pyrochlore La2Hf2O7 (space group Fd-3m) by HSE06 → calculated smallest direct gap 5.98 eV